Crystal & Space group & Case & Theory & Remark & Result \\
\hline
OH-terminated amorphous HfO2 (6.7 OH nm⁻²) & - & Ti atom (in C9H21O3Ti; bonded to 3 O, and to 2 O of the surface) of the adsorbed product of the step O-H* + Ti(OiPr)4 → O-Ti(OiPr)3* + iPrOH, surface concentration Γ = 0.84 nm⁻² & r2SCAN on r2SCAN+rVV10 geometries & one small patch, and a learned potential made the glass; the product may have lower forms & ground-state Bader charge of Ti 2.25 e; QTAIM charge of Ti in the presence of the core hole, including the hole's charge 2.04 e; gain in QTAIM electron population of the adsorbate due to the core hole (exaggerates the charge transfer) 0.50 \\
m-ZrO2 & - & La_Zr-Ti_Zr pair, charge 0, spin 1/2, about C1 symmetry, nucleus: O with 3 Zr at 2.05 to 2.18 Å, 2.71 Å from the atom with the most spin & HSE06 & a lower, rearranged state exists & ¹⁷O principal hyperfine coupling constant (smallest in magnitude) 0.41 MHz; ¹⁷O principal hyperfine coupling constant (middle by magnitude) 0.49 MHz; ¹⁷O principal hyperfine coupling constant (largest in magnitude) -10.7 MHz; core-polarization contribution to the ¹⁷O isotropic hyperfine coupling constant 2.94 MHz \\
zinc-blende GaP & F-43m & Cu_Ga defect, charge 0, spin 1, about C3v symmetry, nucleus: P with 4 Ga at 2.36 to 2.38 Å, 5.92 Å from the atom with the most spin, mean of 6 alike & HSE06 & sensitive to the k-mesh; the isotropic part lacks core polarization & isotropic component of the phosphorus-31 hyperfine tensor 11.5 MHz; b(³¹P) (A∥ = a + 2b) 8.08 MHz \\
α-Al2O3 (0001) (hydroxylated, bridging OH: 15.3 nm⁻²) & - & F atom (in a molecule with no bond to the surface; bonded to C; one of 6 alike) of intact adsorbed hexafluoroacetylacetone (enol), surface concentration Γ = 0.73 nm⁻² & r2SCAN ΔSCF on r2SCAN+rVV10 geometries & not checked against measurements; at best metastable, as a reacted form is lower & initial-state part of the F 1s shift (relative to F bonded to C in gaseous Hhfac, a mean over 6 such atoms) -0.17 eV \\